Computed values

HISS predicts that a regular Si-O bond adjacent to the HfO₂/Si(001) interface (0.1 Å into the Si from interface 2, the lower (001) face of Si against HfO2, total charge 0, reaction: Si-O + H2 → Si-H + H-O) (remark: one path at one site in one model; the products have a lower arrangement; not checked against measurements) has a final-state energy relative to the isolated neutral site and gas-phase H₂ of 1.90 eV.
r2SCAN+rVV10 gives an O vacancy near the interface of GeO2 on Ge(001) (model 2) (1.5 Å into the Ge from interface 1, total charge 0, reaction: Ge-Ge + H2 → Ge-H + H-Ge) (remark: one path at one site in one model; the products have a lower arrangement; not checked against measurements) a final-state energy relative to the isolated neutral site and gas-phase H₂ of 1.10 eV.